We ran GGA-PBE on trigonal Cd6S3TeSe2 (P31m, No. 157) and found that its incompressibility is 46 GPa.
We ran PET-OMat-S (machine-learned potential) on tetragonal Ti2ZrCN2 (I4mm, No. 107) and found that its incompressibility is 245 GPa.
We ran PET-OMat-S (machine-learned potential) on monoclinic WMoNi4 (C2/m, No. 12) and found that its incompressibility is 231 GPa.
We ran SevenNet-l3i5 (machine-learned potential) on tetragonal MgZnF4 (P-42_1m, No. 113) and found that its incompressibility is 94 GPa.
We ran PET-OMat-S (machine-learned potential) on Al4P2AsSb (Pmm2) and found that its incompressibility is 68 GPa.
We ran DFT-LDA on trigonal In3Al2GaN6 (P31m, No. 157) and found that its incompressibility is 170 GPa.
When Hf2TaNbC4 (C2/m) is calculated with PET-OMat-S (machine-learned potential), the incompressibility is 263 GPa.
We ran PET-MAD-S 1.6 (machine-learned potential) on monoclinic SnGe3HfSiN8 (Pm, No. 6) and found that its incompressibility is 139 GPa.